A Si atom (bonded to 2 H and 2 N, and to O of the surface) of intact adsorbed SiH2(NMe2)2 on hydroxyl-covered monoclinic HfO2(-111) with OH densities of 2.3 nm⁻² (terminal) and 2.3 nm⁻² (bridging) (θ = 0.76 nm⁻²) was studied in r2SCAN ΔSCF on r2SCAN+rVV10 geometries (remark: not checked against measurements; a bond of the surface opens), where its core-level Si 2p3/2 binding-energy shift (relative to Si bonded to 2 H and 2 N in gaseous SiH2(NMe2)2) equals -0.18 eV, its initial-state part of the Si 2p3/2 shift (relative to Si bonded to 2 H and 2 N in gaseous SiH2(NMe2)2) equals 1.34 eV and its final-state (screening) part of the Si 2p3/2 shift (relative to Si bonded to 2 H and 2 N in gaseous SiH2(NMe2)2) equals -1.52 eV.
A Si atom (in C4H12NSi; bonded to 2 H and N, and to O of the surface) of the adsorbed product of the step O-H* + SiH2(NEt2)2 → O-SiH2(NEt2)* + HNEt2 on dimerized Si(100) (2×1) fully covered by OH/H pairs, one per dimer, with the OH groups in line along one side of the row (θ = 0.85 nm⁻²) was studied in HSE06 ΔSCF on r2SCAN+rVV10 geometries (remark: not checked against measurements; the surface is metastable, as it has a lower form; the product may have lower forms), where its Si 2p3/2 CLS relative to gas-phase SiH2(NEt2)2 reference (Si bonded to 2 H and 2 N) equals -0.01 eV.
A Si atom (in Cl5Si2; bonded to 3 Cl and Si, and to O of the surface) of the adsorbed product of the step O-H* + Si2Cl6 → O-Si(SiCl3)Cl2* + HCl (SiCl3 = trichlorosilyl) on hydroxyl-covered hexagonal La2O3(0001) bearing 10.0 OH groups per square nanometer (θ = 0.83 nm⁻²) was studied in HSE06 ΔSCF on r2SCAN+rVV10 geometries (remark: not checked against measurements; one of several forms of this termination; the surface is metastable, as it has a lower form; the product may have lower forms; a little less sure, as it converged slowly), where its Si 2p3/2 binding energy shift relative to Si bonded to 3 Cl and Si in gas-phase Si2Cl6 equals -3.07 eV.
Within PBEsol ΔSCF on r2SCAN+rVV10 geometries, a Si atom (in H2ISi; bonded to 2 H and I, and to Ge of the surface) of reacted SiH2I2 (split into H2ISi (on Ge) and I (on Si)) on Si0.5Ge0.5(100) with OH and H coadsorbed at the Si and Ge sites, respectively, of every dimer, on alternate sides of the row (θ = 0.82 nm⁻²) (remark: not checked against measurements; one random arrangement of the alloy; other products may be lower) is found to have a Si 2p3/2 core-level shift relative to Si bonded to 2 H and 2 I in gas-phase SiH2I2 of -2.78 eV.